First-principles data

We ran HSE06 on Ti2SiC (space group P63/mmc) and found that its density of states within about 0.2 eV of the Fermi level is 0.281 states/eV per atom. We ran r2SCAN on Cu3Au-type HfIr₃ ([001], [110] shear strain component = +1.5%) and found that its density of states within about 0.2 eV of the Fermi level is 0.664 states/eV per atom, its mean Fermi velocity is 5.063 10⁵ m/s, its energy relative to the unstrained cell is 2.415 meV/atom and its shear stress is 3.348 GPa.